With HSE, we obtain for the (0 1 0) face of AlGaPSb [#8] (film thickness 6.1 Å) an E_vac − E_VBM of 5.49 eV.
With PBE0-1/3, we obtain for In2MgSe2Te2 [#5] a theoretical band gap Eg of 3.13 eV.
With r²SCAN, we obtain for SeZn [#136] a formation energy of -0.79 eV/atom. Experimentally, SeZn (α, F-43m) has a formation enthalpy of -170.5 kJ/mol (298.15 K, third-law evaluation, transpiration vapour pressure).
With HSE, we obtain for L10 HgPt (remark: doubtful: it includes the strain energy of another functional's geometry) a formation energy of -0.14 eV/atom.
Calculations on tin at the yttrium position in AlO3Y [#62] (on 1 of 8 sublattice sites) with mBEEF yield a net spin magnetic moment per cell of 0.999 μB and a maximum atom-resolved spin moment of 0.452 μB.
With r²SCAN, we obtain for the (1 0 0) face of Nb5Ta6 [#12] (film thickness 17.6 Å) a mean NN distance of 2.768 Å, a slab thickness between the outermost nuclei of 16.72 Å and a shortest interatomic distance of 2.616 Å.
With HSEsol, we obtain for the (100) surface of CuTa2O6 [Imm2] (8.5 Å film) an electron affinity (EA) of 5.32 eV.
With GGA-PBEsol, we obtain for Cs4Hg4KRb3Te4 [#16] a theoretical band gap Eg of 1.83 eV.
Calculations on a neutral scandium antisite on the aluminum site in Al3O12Sc2Y3 [#230] (80-atom supercell, elemental reference states) with r²SCAN yield a formation energy E_f of -0.35 eV.
With r2SCAN+rVV10, we obtain for the (100) surface of Pb7S2Se2Te3 [P-1] (8.9 Å film) a theoretical min. direct gap of 0.707 eV.
With HSEsol, we obtain for the (1 1 0) face of Ir4Zn5 [#139] (film thickness 11.2 Å) an average DOS within approximately ±0.2 eV of the Fermi level of 0.528 states/eV per atom.
Calculations on Cl3Np [#176] with LDA+U yield a magnetic moment per atom of 1.00 Bohr magnetons per atom.
Calculations on a neutral antimony antisite on the yttrium site in Ni4Sb2Y [#136] (periodic cell with 28 atoms) with TM yield an average DOS within approximately ±0.4 eV of the Fermi level of 0.801 states/eV per atom.
With HSEsol, we obtain for the (100) surface of Ca2Hf3O8 [C2/m] (10.5 Å film) an electron affinity (EA) of 0.60 eV.
Calculations on iridium at the germanium position (site 5 of 6) in GeS2 [#7] (on 1 of 12 sublattice sites) with GGA-PBEsol (remark: doubtful: a label or description may not fit the structure that was computed) yield a doped-site bond distance d_avg, averaged over the 4 nearest neighbours of 2.275 Å.
With HISS, we obtain for the (10-11) face of Al7In6 [#166] (film thickness 9.5 Å) an average DOS within approximately ±0.2 eV of the Fermi level of 0.358 states/eV per atom.
Calculations on palladium at the boron position in BN [#216] (on 1 of 27 sublattice sites) with LDA+U (remark: doubtful: the moment doesn't fit the electron count, so bands are partly filled on this k-mesh) yield a net spin magnetic moment per cell of 0.723 μB and a maximum atom-resolved spin moment of 0.297 μB.
With r2SCAN+SOC, we obtain for the (10-10) surface of LaPtPdIn [P63mc] (12.0 Å film) a vacuum work function of 3.36 eV.
Calculations on the (1 0 0) face of Na2O4RbSb [#121] (film thickness 14.9 Å) with GGA-PBEsol yield a γ_surf of 0.50 J/m^2.
With GGA-PBEsol, we obtain for the (10-10) face of Al6FeGe2 [#189] (film thickness 5.8 Å) a vacuum work function of 4.21 eV.
Calculations on the (0 1 0) face of Ag2Se3Sn [#36] (film thickness 11.0 Å) with GGA-PBEsol yield a γ_surf of 0.22 J/m^2.
Calculations on the (100) surface of UPtGe [Imm2] (4.3 Å film) with GGA-PBEsol yield a magnetic moment per atom of 0.75 Bohr magnetons per atom.
Calculations on the (10-11) face of O6Ru2Sr [#162] (film thickness 6.8 Å) with HSEsol yield an electron affinity (EA) of 4.69 eV.
Calculations on the (0001) face of hexagonal H3LaO3 [#176] (film thickness 3.8 Å) with BLYP yield an electron affinity (EA) of 0.87 eV.